Calculated properties

H_O in a-InMgO (In:Mg = 5:1) (mean of the values at the individual sites) was studied in r2SCAN meta-GGA (remark: a learned potential made the glass; not checked against measurements; the RPA puts such levels lower in energy; only 6 of 12 sites gave a value; leaves out sites that trap nothing, so probably too deep for the whole film; some of its traps are shallow in r2SCAN, and may ionise in a larger cell), where its transition level (+1/−1) below Ec equals -1.19 eV and its (+1/-1) charge transition level below the conduction band minimum, after any downhill hop in each charge state equals -1.25 eV. the reaction HCOOH* → CHOH* + O* on Rh(211) precovered with 2.8 CH2CHCH2 per nm² (1.07 nm² cell) was studied in harmonic transition-state theory on optB88-vdW//rev-vdW-DF2 (remark: the same calculation in rev-vdW-DF2 missed its lab check on clean surfaces' barriers; the barrier may be too high, as the path starts above the reactants' lowest state; the layer rearranges into a higher form than its reference, and a lower one may exist), where its log10 of the forward rate coefficient in s⁻¹ at 200 °C equals -0.1, its log10 of the forward rate coefficient in s⁻¹ at 300 °C equals 2.0, its log10 of the forward rate coefficient in s⁻¹ at 400 °C equals 3.5 and its log10 of the reactive sticking coefficient at 300 °C, neglecting site blocking by the layer equals -8.9. Within r2SCAN meta-GGA, diffusion of the Si self-interstitial along the Σ5 (310)[001] symmetric tilt grain boundary in fluorite CoSi2 (remark: not checked against measurements; the defect's lowest form includes an antisite, and might come apart; a path might leave an antisite behind) is found to have a migration barrier along [001] of 1.39 eV. Within r2SCAN molecular dynamics, the recoil ejection of Ge from the surface of bare rutile GeO2(110) (kick along the outward normal to the Ge atom, which has 6 Ge-O bonds to the surface and lies 1.09 Å below the highest atom, 1.07 nm² cell at 0 K, one trajectory after a recoil of 9.053 eV, the departing fragment being the kicked atoms with any ligands that hung on them, less any that have broken away) (remark: may be off, as the trajectory didn't conserve energy well) is found to have an out-of-plane kinetic energy of the departing fragment at 195.11 fs of 0.49 eV. a single P adatom on bare AlN(10-10) was studied in r2SCAN+rVV10, where its nearest-neighbor N distance at the saddle point of the minimum-barrier hop equals 2.18 Å, its Δz from the clean surface's topmost atom, at the saddle point of the hop with the lowest activation energy equals 1.52 Å, its net Bader charge at the saddle point of the lowest-energy hopping path equals -0.36 e and its absolute Hirshfeld spin moment of the adatom at the saddle point of the easiest hop equals 0.31 Bohr magnetons. Within LC-ωPBE-D3(BJ)/SMD//B3LYP-D4, Ge-Si bond breaking by HF(aq) in SiGe modeled as a Ge(OH)F2-SiH3 cluster (explicit solvation by 3 further H2O, 1 mol dm⁻³ etchant, by an associative mechanism) (remark: this method missed its lab check; the change with temperature is unreliable; ωB97M-V's barriers for Ge and SiGe are far above those from measured etch rates) is found to have a log10(k_Eyring/s⁻¹) per bond at 80 °C with 1 mol/L etchant of -17.4. Within r2SCAN meta-GGA, the Al_Hf–Ti_Hf pair in orthorhombic HfO2 [Pca21] (most favourable atomic arrangement for each defect charge) (remark: the pair may not be bound; its two charges lie on unlike sites or axes; not checked against measurements) is found to have a double acceptor level (−1/−2) above Ev of 3.57 eV, a pressure derivative of the (-1/-2) level position above the valence-band maximum of 28 meV/GPa and a pressure coefficient of the energy separation from the (-1/-2) level up to the CBM of -17 meV/GPa. an ideal fcc Ir crystal (0 K tension perpendicular to (210), fixed in-plane lattice, zero shear, smallest oriented cell, no slip possible) was studied in r2SCAN meta-GGA, where its σ̄_lat at peak normal stress, tension positive equals 28.2 GPa. isolated Sc atom on defective free-standing ML 1T-PtS2 (one V_S, upper S sublayer) was studied in HSE06+rVV10 on r2SCAN+rVV10 geometries (remark: the same calculation in r2SCAN+rVV10 missed its lab check), where its ETS − E_free atom for penetration through the sheet equals -4.04 eV and its ETS for penetration vs. adatom on the pristine sheet equals 0.38 eV. A random atom in amorphous oxide of Ga and Zn in the atomic ratio 5:1 (defectless) was studied in HSE06 ΔSCF on r2SCAN geometries (remark: not checked against measurements; a learned potential made the glass), where its mean O 1s binding energy of 64 sites minus that of all O atoms in the defect-free film equals -0.04 eV, its O 1s BE shift vs. the defect-free film's O mean (lowest of 64 sites) equals -1.15 eV, its O 1s core-level binding energy shift relative to the O average in the defect-free film (maximum over 64 sites) equals 0.88 eV, its dispersion (1 s.d.) of oxygen 1s core-level shifts among 64 sites equals 0.43 eV, its O 1s core-level binding energy shift relative to the O average in the defect-free film, averaged over the 27 sites bonded to 2 Ga and 1 Zn equals -0.18 eV and its O 1s core-level shift (CLS) averaged over the 26 sites with 3 Ga as bonded neighbours and referenced to the mean O binding energy in the defect-free film equals 0.13 eV. Al-terminated NiAl(100) with O at the transition state for inward diffusion (O overlayer of 10.6 nm⁻² (7/cell), least-bound adatom between its lowest-energy sites at depth ≤ 2.15 Å and at 2.15–4.3 Å, the rest remaining on the surface) was studied in rev-vdW-DF2 (remark: the layer reconstructs the surface, and other reconstructions may be lower; a whole plane shifted sideways, so it may depend on the slab's size; the saddle leads to a state with a displaced host atom), where its height of O relative to the top atomic plane of the clean surface equals -2.43 Å, its nearest O–Al separation equals 1.89 Å, its nearest O–Ni separation equals 2.08 Å, its distance from O to its nearest O neighbor in the adlayer equals 4.27 Å and its Bader effective charge of O equals -1.65 e. the first intermediate in the aqueous cleavage of the Si-Si bond of Si(OH)3-Si(SiH3)(GeH3)2 (a cluster model of SiGe) by water (3 further explicit waters, in pure water, associative path; at this point: adduct) was studied in ωB97M-V/SMD//B3LYP-D4, where its Wiberg index of the scissile Si–Si bond to the leaving group equals 0.83, its intrinsic atomic orbital (IAO) charge on the Si center equals 1.57 e and its q_IAO(leaving Si) equals -0.20 e. A Si dangling bond (backed by two Si and one Ge, a model of the Pb1 centre) with added O near the interface of SiO2 on Si0.75Ge0.25(001) strained to Si (1.0 Å into the Si0.75Ge0.25 from interface 1) was studied in r2SCAN meta-GGA (remark: one site in one model; the site was built around H, so may be tight; a lower structure may be missing; the passivant also bonds to other atoms; not checked against measurements), where its energy released on binding a free O atom, with the defect in charge state -1 both before and after equals 7.25 eV and its energy released on binding a free O atom with the Fermi level at the bottom of the Si0.75Ge0.25 conduction band equals 7.25 eV. Within r2SCAN+rVV10, the band of the bend of OH bonded to Ti (mixed with the torsion of OH bonded to Ti; the 3rd highest in wavenumber of 4 such; 2 modes per cell) on hydroxylated anatase TiO2(001), with 4.7 terminal OH per nm² (1.3 nm² cell) (remark: such values missed their lab check in r2SCAN+rVV10; the real surface's full reconstruction is left out) is found to have a harmonic band position averaged over modes with intensities as weights of 751 1/cm and a harmonic wavenumber after deuteration (H → D) of 549 1/cm. Within r2SCAN on r2SCAN+rVV10 geometries, a Ti atom (in Cl2Ti; bonded to 2 Cl, and to N of the surface) of the adsorbed product of the step TiCl3* → TiCl2* + Cl* (earlier: TiCl4 dissociates at its bond to Cl) on clean (100) surface of TiN (θ = 0.86 nm⁻²) (remark: the product may have lower forms) is found to have a Bader effective charge of titanium in the ground state of 1.28 e, a q_Bader(Ti) with the core hole (hole charge included) of 1.02 e and a change in adsorbate Bader electron population from the ground state to the core-hole state (overestimates electron transfer) of 1.21. A C atom (in a molecule with no bond to the surface; bonded to 3 H and O; one of 3 alike) of intact adsorbed SiPh(OMe)3 on TMS-functionalized α-cristobalite SiO2(101) with 2.4 O-TMS and 2.4 OH per nm² (θ = 0.61 nm⁻²) was studied in HSE06 ΔSCF on r2SCAN+rVV10 geometries (remark: not checked against measurements; one of several forms of this termination), where its core-level C 1s binding-energy shift relative to C bonded to 3 H and O in gaseous SiPh(OMe)3 equals -0.75 eV. Within r2SCAN ΔSCF, a Zn atom (neighbours O at 1.90, 2.00 and 2.04 Å; H at 1.66 Å; nearest metal Ga at 2.80 Å; 1.66 Å from the defect) at an O vacancy with one H 3.5 Å away (charge -1; as H on metal; the missing O was bonded to 1 In and 3 Zn; the metals nearest to the vacant site are In at 1.6 Å, In at 1.8 Å, Zn at 2.0 Å, Zn at 3.6 Å and In at 3.9 Å) in amorphous InGaZnO4 cooled from the melt at 270 K/ps (remark: not checked against measurements; a learned potential made the glass; metals trap two of the electrons, and in HSE06 such forms are almost never as stable as charge +1; includes a lasting rearrangement of the glass; without the cell's charged background, about 0.2 eV higher per unit of positive charge) is found to have a Zn 2p XPS binding energy shift vs. the mean over Zn atoms in the defect-free film of 0.41 eV. gaseous La(iPrCp) (name: (isopropylcyclopentadienyl)lanthanum) was studied in G0W0@ωB97X-D3(BJ)//ωB97X-D3(BJ) (remark: not checked against measurements; a ground state's spin is unsure; spin-contaminated), where its vertical ionization energy from occupied level 1 (counted from the HOMO, degenerate levels as one) equals 4.9 eV, its vertical ionization energy from occupied level 2 (counted from the HOMO, degenerate levels as one) equals 8.4 eV, its vertical ionization energy from occupied level 3 (counted from the HOMO, degenerate levels as one) equals 8.6 eV, its vertical ionization energy from occupied level 4 (counted from the HOMO, degenerate levels as one) equals 11.8 eV, its vertical ionization energy from occupied level 5 (counted from the HOMO, degenerate levels as one) equals 11.8 eV and its vertical ionization energy from occupied level 6 (counted from the HOMO, degenerate levels as one) equals 12.1 eV. Within r2SCAN meta-GGA, the Al_La–Zr_La pair in hexagonal La2O3 [P-3m1] (most favourable atomic arrangement for each defect charge) (remark: not checked against measurements) is found to have a transition level (+1/−1) above Ev of 3.89 eV, a pressure derivative of the (+1/-1) level position above the valence-band maximum of 6 meV/GPa and a pressure coefficient of the energy separation from the (+1/-1) level up to the CBM of -4 meV/GPa. Within r2SCAN meta-GGA, C on O's site in wurtzite ZnO [P63mc] (net spin 0 μB at charge +4 and 1 μB at charge +3) (remark: the same atoms are lower as another defect; one charge is never the lowest (negative U); an unsure charge correction; such values missed their lab check) is found to have a lattice relaxation energy in charge state +4, starting from the relaxed structure of charge state +3 of 0.99 eV, a HR factor, q = +4, starting at the q = +3 geometry of 57, a 1D effective phonon energy ħΩ, charge +4, +4/+3 CCD of 15 meV and a 1D effective phonon energy ħΩ, charge +3, +4/+3 CCD of 15 meV. The C_O–Hf_Zr pair in m-O2Zr (charge -1, spin 1/2, on the O site with 4 Zr at a mean 2.21 Å, about C1 symmetry, nucleus: Hf with 6 O at 2.08 to 2.25 Å and 1 C at 2.23 Å, part of the defect, 2.23 Å from the atom with the most spin) was studied in DD-PBE0 on HSE06 geometries (remark: this charge is never the stable one; the isotropic part lacks core polarization), where its ¹⁷⁷Hf Fermi contact hyperfine interaction equals -18.6 MHz and its ¹⁷⁷Hf dipolar HFC A_dip (A∥ = A_iso + 2A_dip) equals -0.61 MHz. An O atom (bonded to 2 In and 2 Ga at 1.86 to 2.26 Å) in amorphous oxide of In and Ga in the atomic ratio 2:1 (undefected host, quenched structure no. 8) was studied in r2SCAN with semicore states (remark: such values missed their lab check; a learned potential made the glass), where its ¹⁷O quadrupolar coupling constant C_Q equals -2.44 MHz. the HCOOH/Pt(111) adsorption system was studied in rev-vdW-DF2 (remark: this method missed its lab check on binding energies), where its harmonic Gibbs free energy of adsorption at 10 Pa and 200 °C equals 0.58 eV, its harmonic Gibbs free energy of adsorption at 10 Pa and 300 °C equals 0.82 eV and its harmonic Gibbs free energy of adsorption at 10 Pa and 400 °C equals 1.06 eV. Within DD-r2SCAN, C on O's site next to Ca on Al's site in α-Al2O3 [R-3c] (in its lowest form at each charge) (remark: not checked against measurements) is found to have a P_min (q = +1, EF at VBM), lowest principal value of the elastic dipole tensor Pij (P > 0 for expansion) of 22.1 eV, an intermediate principal component of the defect elastic dipole in charge state +1, Fermi energy at the valence-band maximum, positive for a defect that expands the host of 27.1 eV and a maximum eigenvalue of the elastic dipole tensor Pij for q = +1 and EF = E_VBM (positive = expansive) of 43.4 eV. the aqueous cleavage of the Si-F bond of Si(OH)3-F by OH⁻ (no further explicit waters, etchant at 1 mol/L, associative path) was studied in DLPNO-CCSD(T)/CBS//B3LYP-D4 plus ωB97M-V/SMD solvation (remark: this method missed its lab check; the change with temperature is unreliable; with so few waters the barrier may be far off), where its log10(k_Eyring/s⁻¹) per bond at 80 °C with 1 mol/L etchant equals 3.9. interstitial H in amorphous In-Ge oxide (In:Ge = 5:1) (155-atom sample no. 1) was studied in r2SCAN + transition-state theory (remark: a learned potential made the glass; the activation energy is too high, to judge by measurements on In-Ga-Zn oxides), where its log10 D (cm²/s) at 100 °C, q = +1 equals -13.1, its log10 D (cm²/s) at 200 °C, q = +1 equals -10.9, its log10 D (cm²/s) at 300 °C, q = +1 equals -9.4 and its log10 D (cm²/s) at 400 °C, q = +1 equals -8.4. the Ru/o-Hf0.5Zr0.5O2/Ru stack in short circuit ((111)-oriented Pca2_1 film, (0001)-oriented metal) (6 cation planes thick, ordered alloy, hcp Ru strained to fit the film, abrupt single-domain model, polarization counted from cubic fluorite, with W in place of the metal of the electrode's first plane at its top interface, at the bottom electrode) was studied in r2SCAN+rVV10 (remark: this method missed its lab check; includes any change in the interface's bonding), where its n-type SBH difference between polarization states (away from minus toward the electrode) equals -0.30 eV and its effective screening length λ equals -0.042 Å. monoclinic P21/c HfO2 co-doped with Al (6.25%) and Nb (6.25%) on the cation sublattice (lattice-matched to the polar phase's (001) plane under 0% biaxial strain, own minimum-energy orientation, cation disorder from a single Hf28Al2Nb2O64 SQS) was studied in GGA-PBEsol (remark: not checked against measurements), where its relative energy with respect to the ferroelectric Pca2_1 film equals -44.6 meV per formula unit. Within rev-vdW-DF2, HCO on acac-precovered Ru(0001) (2.5 acac/nm²) (1.59 nm² cell, acac: acetylacetonate) (remark: this method missed its lab check on clean surfaces; an adsorbed state may be short-lived) is found to have an E_form (ref. CH4(g), H2O(g), H2(g)) of 1.17 eV. Within one-shot HSE06 on r2SCAN+rVV10 orbitals and geometries, a free-standing (011) film of 8 cation layers cut from polar orthorhombic (Pca21) Hf0.5Zr0.5O2 (polar axis c, Hf and Zr in alternate planes, with 1 × (3 O replaced by 2 N) on each face per 37 Å² cell) (remark: not checked against measurements; includes the effect of the field from its faces' net charge; the bare film is only metastable) is found to have a reaction energy per 3 O replaced by 2 N in the bare film, consuming NH3 and releasing H2O (negative if favorable) of 3.651 eV. gaseous Cu(acac)(NCMe)⁻ (doublet, rearranged, anion of: (acetonitrile)(acetylacetonato)copper) was studied in ωB97X-D3(BJ), where its Hirshfeld charge on Cu equals 0.28 e and its unpaired spin population on copper from Hirshfeld analysis equals 0.11. crystalline SiGe (F-43m) containing 6.25 Be_Ge impurities per hundred Ge sites (1.5×10²¹ cm⁻³) (periodically doped ordered alloy, neutral impurities, r2SCAN cell parameters from before doping, excluding SOC) was studied in TASK on r2SCAN geometries (remark: the same calculation in HSE06 missed its lab check), where its hole conductivity effective mass equals 0.369 m0 and its unscreened plasma energy ħω_p equals 3.31 eV.